DFT results

Calculations on a sulfur dopant on an oxygen site in monoclinic HfO₂ (O site with 3 Hf ligands, mean bond length 2.08 Å, net spin moment 1 μB when the charge is +3 and 0 μB when it is +2) with DFT-r2SCAN (remark: it has rearranged away from the named sites; one charge is never the lowest (negative U); the host also self-traps holes; such energies were too low in their lab check) yield a vertical optical ionization energy, hole to the valence band, initial charge state +3 of 1.46 eV.